{"compound": "Ta5Ni6Sn6", "space_group": "P31m", "method": "r2SCAN", "magnetization M [μB/atom]": 0.00}